{"compound": "dried amorphous SiO2 with 1.4 × 10¹⁴ free OH/cm² and strained, exposed surface Si", "system": "full inhibitor layer of aniline (bound by aniline → C6H6N* + H*, opening a bond of the surface), 1.45 nm² cell, 1.4 molecules per nm²", "method": "optB88-vdW//r2SCAN+rVV10", "remark": "r2SCAN+rVV10 missed its lab check on layers' densities and losses; one more molecule would fit; one patch of a glass that a learned potential made; sensitive to the site; the slab has a lower form", "mean per-molecule reaction energy (ΔE) [eV]": -2.16}